First-principles data

compound & space group & method & remark & result \\
\hline
Sc6Sn2SiTe3 & C2/m, no. 12 & rev-vdW-DF2 & doubtful: it includes the strain energy of another functional's geometry & ΔH_f -0.93 eV per atom \\
Mg2CdHg2Te5 & R3m, no. 160 & DFT-LDA & - & volume 33.1 A^3/atom \\